At the DFT (LDA) level, MoReS3Se (space group P3m1) shows a mean density of states in a window of roughly ±0.2 eV centred on E_F of 0.402 states/eV per atom.
According to DFT-PBE, PtSn2Y (space group P4/mmm) has a mean density of states in a window of roughly ±0.2 eV centred on E_F of 0.495 states/eV per atom, a Hill shear modulus of 24.24 GPa, an E_VRH of 66.44 GPa, a C11 of 110.5 GPa, a C12 of 90.56 GPa and a C13 of 63.71 GPa.
At the DFT-PBE level, ordered Ta0.5Nb0.5Mo (space group P2/m) (+1.2% uniaxial strain along [100]) shows a mean density of states in a window of roughly ±0.2 eV centred on E_F of 0.635 states/eV per atom and an average electron speed at the Fermi level of 6.274 10⁵ m/s.
According to DFT-PBEsol, NbP2 (space group I4/mmm) (on the lattice of NbAs2) has a mean density of states in a window of roughly ±0.2 eV centred on E_F of 0.497 states/eV per atom, an average electron speed at the Fermi level of 7.622 10⁵ m/s, a Hill shear modulus of 65.92 GPa, an E_VRH of 147.7 GPa, a C11 of 208.3 GPa and a C12 of 34.87 GPa.
According to DFT-PBEsol, ordered NiAs0.5Sb0.5 (space group P-6m2) (at 8 GPa) has a mean density of states in a window of roughly ±0.2 eV centred on E_F of 0.499 states/eV per atom and an average electron speed at the Fermi level of 5.956 10⁵ m/s.
According to DFT-PBE, PtCuAl3 (space group P3m1) (-1% biaxial strain in the (0001) plane) has a mean density of states in a window of roughly ±0.2 eV centred on E_F of 0.211 states/eV per atom, an energy relative to the unstrained structure of 2.554 meV/atom and a direction-averaged in-plane stress σ_ip (positive for tension) of -2.556 GPa.
According to DFT-PBE, B2 CuTi (remark: doubtful) has a mean density of states in a window of roughly ±0.2 eV centred on E_F of 0.772 states/eV per atom and a spin polarization near the Fermi level of -6.46 %.
According to rev-vdW-DF2, MoNbS4 (space group P-6m2) has a mean density of states in a window of roughly ±0.2 eV centred on E_F of 0.442 states/eV per atom.